First-principles data

crystal & symmetry & theory & mean imaginary dielectric constant ε₂ due to interband transitions at wavelengths of 800 to 2500 nm \\
\hline
Ti$_{2}$PdAs$_{2}$ & P6$_{3}$/mmc & r2SCAN & 38 \\